First-principles data

gallium(III) arsenide (GaAs), H_i–Cu_Ga complex, charge -1, C3v symmetry by r²SCAN → d(H–As) at the defect (64-atom host supercell, 1 k-point) 1.539 Å, total magnetic moment (spin contribution) 0 μ_B